[rev-vdW-DF2] *AlBr2 → *AlBr + *Br on Al3Ta(110) (Al-terminated): stretched Al-Br bond length in the TS geometry (bond breaking) = 5.20 Å, magnitude of the TS imaginary frequency with the slab atoms held fixed = 14 cm⁻¹, q_Bader(ads) at the TS = -0.72 e, ΔE_ZPE‡ for the forward reaction = -0.01 eV
[rev-vdW-DF2] decomposition of adsorbed Al(CH3CH(CH2)CH3)Br2 to adsorbed Al(CH3CH(CH2)CH3)Br and an adsorbed bromine atom on the aluminum-terminated (110) surface of γ-TiAl: stretched Al-Br bond length in the TS geometry (bond breaking) = 3.22 Å, magnitude of the TS imaginary frequency with the slab atoms held fixed = 35 cm⁻¹, q_Bader(ads) at the TS = -1.26 e, ΔE_ZPE‡ for the forward reaction = 0.00 eV
[rev-vdW-DF2] decomposition of surface-bound AlBr3 to surface-bound AlBr2 and bromine adatom on Mo(111): stretched Al-Br bond length in the TS geometry (bond breaking) = 3.63 Å, magnitude of the TS imaginary frequency with the slab atoms held fixed = 39 cm⁻¹, q_Bader(ads) at the TS = -0.65 e, ΔE_ZPE‡ for the forward reaction = -0.01 eV
[rev-vdW-DF2] the reaction Al(N(CH3)2)3Br* → Al(N(CH3)2)3* + Br* on Al/Sc-terminated Al3Sc(111): stretched Al-Br bond length in the TS geometry (bond breaking) = 2.83 Å, magnitude of the TS imaginary frequency with the slab atoms held fixed = 55 cm⁻¹, q_Bader(ads) at the TS = -1.02 e, ΔE_ZPE‡ for the forward reaction = -0.07 eV
[rev-vdW-DF2] *AlHBr2 → *AlHBr + *Br on Al3Ti(110) (Al-terminated): stretched Al-Br bond length in the TS geometry (bond breaking) = 3.06 Å, magnitude of the TS imaginary frequency with the slab atoms held fixed = 40 cm⁻¹, q_Bader(ads) at the TS = -1.35 e, ΔE_ZPE‡ for the forward reaction = -0.02 eV